Computed values

r2SCAN ΔSCF on r2SCAN+rVV10 geometries predicts that a surface O atom (bonded to H and 2 Al, and to Hf of the adsorbate; donating 2 H bonds to O; level with the adsorbate-free surface's top heavy atom; one of 3 alike) beside intact adsorbed HfI4 on hydroxylated α-Al2O3 (0001) facet with bridge-bonded OH at a surface concentration of 15.3/nm² (at a coverage of 0.73/nm²) (remark: its lab check passed, but had no case like this) has a core-level O 1s binding energy (from the vacuum level of the adsorbate-free surface, calibrated to one measured line) of 536.15 eV, a core-level O 1s binding-energy shift (relative to the substrate's own line) of 1.91 eV, an initial-state part of the O 1s shift (relative to the substrate's own line) of 1.74 eV and a final-state (screening) part of the O 1s shift (relative to the substrate's own line) of 0.17 eV.
r2SCAN ΔSCF on r2SCAN+rVV10 geometries gives an O atom (bonded to C, and to 2 Mo of the surface) of intact adsorbed CF3COOH on half-monolayer (2×1) phase of O in triply coordinated sites on Mo(110) (at a coverage of 0.89/nm²) (remark: its lab check passed, but had no case like this; at best metastable, as a reacted form is lower) a core-level O 1s binding energy (from the Fermi level, calibrated to one measured line) of 532.93 eV.
PBEsol ΔSCF on r2SCAN geometries predicts that an O atom (bonded to 1 Al at 1.87 Å and 2 Hf at 2.10 to 2.11 Å; bonded to the added Al; 2.0 Å into the amorphous HfO2 from the electrode's outer plane) at Al on Ti's site (in the electrode's outer plane) in a stack of Ti3AlC(001)–amorphous HfO2–Ti3AlC(001) junction (remark: atoms' shifts narrowly missed their lab check; one small model of the interface; the stack's own moments are left out; the oxide's binding energies are probably too high) has a core-level O 1s binding energy (from the Fermi level, calibrated to one measured line) of 531.44 eV.
HSE06 ΔSCF on r2SCAN+rVV10 geometries predicts that a surface O atom (bonded to H and Ga, and to Ga of the adsorbate; 0.3 Å below the adsorbate-free surface's top heavy atom) beside the adsorbed product of the step O-H* + GaMe3 → O-GaMe2* + CH4 on β-phase Ga2O3 (010) facet with a hydroxyl layer of 5.8 terminally bound and 5.8 bridge-bonded OH per nm² (at a coverage of 0.73/nm²) (remark: its lab check passed, but had no case like this; the product may have lower forms) has a core-level O 1s binding energy (from the vacuum level of the adsorbate-free surface, calibrated to one measured line) of 537.45 eV and a core-level O 1s binding-energy shift (relative to the substrate's own line) of 1.69 eV.
PBEsol ΔSCF on r2SCAN+rVV10 geometries predicts that a surface O atom (bonded to H and Ga, and to Zn of the adsorbate; donating an H bond to O; 0.2 Å above the adsorbate-free surface's top heavy atom) beside intact adsorbed ZnMe2 on amorphous InGaZnO4 with 6.9 OH groups/nm² (at a coverage of 0.86/nm²) (remark: its lab check passed, but had no case like this; one small patch, and a learned potential made the glass; the surface is metastable, as it has a lower form) has a core-level O 1s binding energy (from the vacuum level of the adsorbate-free surface, calibrated to one measured line) of 536.54 eV and a core-level O 1s binding-energy shift (relative to the substrate's own line) of 1.90 eV.
PBEsol ΔSCF on r2SCAN+rVV10 geometries gives an O atom (bonded to H and C; donating an H bond to O) of intact adsorbed acetylacetone (enol) on bare Ge(100) p(2×2) surface with tilted dimers (at a coverage of 0.78/nm²) a core-level O 1s binding energy (from the vacuum level of the adsorbate-free surface, calibrated to one measured line) of 536.77 eV.
HSE06 ΔSCF on r2SCAN+rVV10 geometries predicts that a surface O atom (bonded to H and Si; donating an H bond to S; 1.3 Å below the adsorbate-free surface's top heavy atom) beside reacted EtSH (split into C2H5S (on Si) and H (on O)) on dried amorphous SiO2, with strained, exposed Si and 1.4 free OH per nm² (coverage 0.69 per nm²) (remark: its lab check passed, but had no case like this; one small patch, and a learned potential made the glass; the surface is metastable, as it has a lower form; other products may be lower) has a core-level O 1s binding energy (from the vacuum level of the adsorbate-free surface, calibrated to one measured line) of 537.61 eV and a core-level O 1s binding-energy shift (relative to the substrate's own line) of -0.55 eV.
r2SCAN ΔSCF on r2SCAN+rVV10 geometries gives an O atom (bonded to C and Mo) of intact adsorbed Mo(CO)6 on Ir(111), with a quarter layer of O in fcc hollows (2×2) (coverage 0.98 per nm²) (remark: its lab check passed, but had no case like this; partly dissociated, with a bond stretched by over 18%; at best metastable, as a reacted form is lower; a bond of the surface opens) a core-level O 1s binding energy (from the Fermi level, calibrated to one measured line) of 532.65 eV.
PBEsol ΔSCF on r2SCAN+rVV10 geometries predicts that a surface O atom (bonded to H and Ga, and to Mo of the adsorbate; 0.1 Å below the adsorbate-free surface's top heavy atom; one of 2 alike) beside the adsorbed product of the step O-H* + MoO2Cl2 → O-MoO2Cl* + HCl on (3OH + H2O)/GaN(0001) with one adsorbate on each top-layer Ga (at a coverage of 0.95/nm²) (remark: its lab check passed, but had no case like this; the slab has an unscreened polarization field; the surface is metastable, as it has a lower form; the slab's own field lowers the top's lines by roughly 0.2 eV against the substrate's; the product may have lower forms) has a core-level O 1s binding energy (from the vacuum level of the adsorbate-free surface, calibrated to one measured line) of 536.36 eV.
PBEsol ΔSCF on r2SCAN+rVV10 geometries gives an O atom (in Cl2MoO2; bonded to Mo, and to Si of the surface) of reacted MoO2Cl2 (turned into Cl3MoO2 (with Cl from the slab, on Si)) on Cl/Si(100)-(2×1) (1 ML, one Cl per dimer atom) (at a coverage of 0.85/nm²) (remark: its lab check passed, but had no case like this; other products may be lower; less sure, as electrons probably drifted into a level that the hole pulls down) a core-level O 1s binding energy (from the vacuum level of the adsorbate-free surface, calibrated to one measured line) of 536.61 eV.
r2SCAN ΔSCF on r2SCAN+rVV10 geometries predicts that an O atom (bonded to S) of intact adsorbed SOCl2 on adsorbate-free (111) surface of CoSi2 with Si/Co/Si as its top three atomic layers (at a coverage of 0.91/nm²) (remark: its lab check passed, but had no case like this; at best metastable, as a reacted form is lower) has a core-level O 1s binding energy (from the Fermi level, calibrated to one measured line) of 530.65 eV.
r2SCAN ΔSCF predicts that an O atom (bonded to 2 Hf at 1.93 to 2.15 Å and 1 Ta at 2.11 Å; 2.0 Å into the monoclinic HfO2(001) from the electrode's outer plane) in a stack of m-HfO2(001) between two TaN(001) contacts (remark: atoms' shifts narrowly missed their lab check; one small model of the interface; the stack has a lower, rebuilt form; the oxide's binding energies are probably too high) has a core-level O 1s binding energy (from the Fermi level, calibrated to one measured line) of 531.36 eV.
HSE06 ΔSCF on r2SCAN+rVV10 geometries gives an O atom (bonded to Ru, and to Zr of the surface; one of 2 alike) of intact adsorbed RuO4 on hydroxylated m-ZrO2(-111) at a bridging OH coverage of 4.5 nm⁻² (at a coverage of 0.75/nm²) (remark: its lab check passed, but had no case like this; a bond of the surface opens; less sure, as electrons probably drifted into a level that the hole pulls down) a core-level O 1s binding energy (from the vacuum level of the adsorbate-free surface, calibrated to one measured line) of 535.44 eV and a core-level O 1s binding-energy shift (relative to the substrate's own line) of 0.80 eV.
r2SCAN ΔSCF on r2SCAN+rVV10 geometries gives an O atom (in C2F3O2; bonded to C) of reacted CF3COOH (split into C2F3O2 (on Si) and H (on N)) on amorphous Si3N4 surface with 4.3 NH2 and 4.3 NH groups per nm² (at a coverage of 0.86/nm²) (remark: its lab check passed, but had no case like this; one small patch, and a learned potential made the glass; the surface is metastable, as it has a lower form; other products may be lower; less sure, as electrons probably drifted into a level that the hole pulls down) a core-level O 1s binding energy (from the vacuum level of the adsorbate-free surface, calibrated to one measured line) of 537.10 eV.
PBEsol ΔSCF on r2SCAN+rVV10 geometries predicts that an O atom (in OH; bonded to H, and to 2 Cu of the surface) of reacted H2O2 (split into 2 × OH (on Cu)) on Cu(111) (clean surface) (at a coverage of 1.14/nm²) (remark: other products may be lower) has a core-level O 1s binding energy (from the Fermi level, calibrated to one measured line) of 530.66 eV.
HSE06 ΔSCF on r2SCAN+rVV10 geometries gives an O atom (in C9H17HfN2O3; bonded to 2 O) of the adsorbed product of the step O-Hf(C5H5)(NMe2)2* + O3 → O-Hf(C5H5)(NMe2)(NMeCH2-OOOH)* (earlier: HfCp(NMe2)3 binds at O-H and loses NMe2 as HNMe2) on hydroxylated monoclinic HfO2(-111), with 2.3 terminal OH and 2.3 bridging OH per nm² (coverage 0.76 per nm²) (remark: its lab check passed, but had no case like this; the product may have lower forms; less sure, as electrons probably drifted into a level that the hole pulls down) a core-level O 1s binding energy (from the vacuum level of the adsorbate-free surface, calibrated to one measured line) of 540.19 eV and a core-level O 1s binding-energy shift (relative to the substrate's own line) of 5.00 eV.
PBEsol ΔSCF on r2SCAN+rVV10 geometries predicts that an O atom (in C4H8O; bonded to C, and to 3 Ti of the surface) of reacted butanal (turned into C4H9O2 (with OH from the slab, on Ti)) on TiN(111), with a full layer of O in the places of the next N, and H on one O in three (coverage 1.08 per nm²) (remark: its lab check passed, but had no case like this; an idealized termination; other products may be lower) has a core-level O 1s binding energy (from the Fermi level, calibrated to one measured line) of 531.74 eV.
r2SCAN ΔSCF predicts that an O atom (bonded to 1 Ti at 2.23 Å and 4 Hf at 2.27 to 2.52 Å; 2.2 Å into the amorphous HfO2 from the electrode's outer plane) in a stack of TiN(001)–amorphous HfO2–TiN(001) junction (remark: atoms' shifts narrowly missed their lab check; one small model of the interface; the stack has a lower, rebuilt form; the oxide's binding energies are probably too high) has a core-level O 1s binding energy (from the Fermi level, calibrated to one measured line) of 531.28 eV.
r2SCAN ΔSCF on r2SCAN+rVV10 geometries gives an O atom (bonded to C, and to Si and Ti of the surface) of intact adsorbed HCOOH on clean C54-TiSi2(001) (at a coverage of 0.64/nm²) (remark: its lab check passed, but had no case like this; the thin slab distorts; the surface is metastable, as it has a lower form) a core-level O 1s binding energy (from the Fermi level, calibrated to one measured line) of 532.15 eV.
RPBE ΔSCF on r2SCAN+rVV10 geometries predicts that an O atom (bonded to C; one of 4 alike) of gaseous tetracarbonylnickel (Ni(CO)4) (molecule in vacuo) (remark: its lab check passed, but lacked some of these elements) has a core-level O 1s binding energy (from the vacuum level, calibrated to one measured line) of 540.08 eV and a core-level O 1s binding-energy shift (relative to O bonded to 2 H in gaseous H2O) of 0.18 eV.
r2SCAN ΔSCF gives an O atom (bonded to 2 Hf at 1.96 to 2.03 Å with an angle of 112°; 4.9 Å into the amorphous HfO2 from the electrode's outer plane) in a stack of amorphous HfO2 between Ru(0001) electrodes (remark: atoms' shifts narrowly missed their lab check; one small model of the interface; the stack has a lower, rebuilt form; the oxide's binding energies are probably too high) a core-level O 1s binding energy (from the Fermi level, calibrated to one measured line) of 529.40 eV.
LAK ΔSCF on r2SCAN geometries gives an O atom (bonded to 1 W at 1.98 Å and 3 Hf at 2.16 to 2.55 Å; 2.2 Å into the amorphous HfO2 from the electrode's outer plane) in a stack of amorphous HfO2 layer contacted on both sides by W(110) (remark: atoms' shifts narrowly missed their lab check; one small model of the interface; the stack has a lower, rebuilt form; the oxide's binding energies are probably too high) a core-level O 1s binding energy (from the Fermi level, calibrated to one measured line) of 530.54 eV.
PBEsol ΔSCF on r2SCAN+rVV10 geometries predicts that an O atom (in C5O5W; bonded to C, and to Ru of the surface; one of 2 alike) of reacted W(CO)6 (split into C5O5W (on Ru) and CO (on Ru)) on Ru(0001)-(2×2) with 0.25 ML of O in hcp sites (at a coverage of 0.99/nm²) (remark: its lab check passed, but had no case like this; other products may be lower) has a core-level O 1s binding energy (from the Fermi level, calibrated to one measured line) of 531.47 eV.
HSE06 ΔSCF on r2SCAN+rVV10 geometries predicts that an O atom (in OH; bonded to H, and to Si of the surface) of reacted atomic O (turned into OH (with H from the slab, on Si)) on 4H-SiC(0001), with one H on each top Si atom (coverage 1.02 per nm²) (remark: other products may be lower) has a core-level O 1s binding energy (from the vacuum level of the adsorbate-free surface, calibrated to one measured line) of 537.26 eV.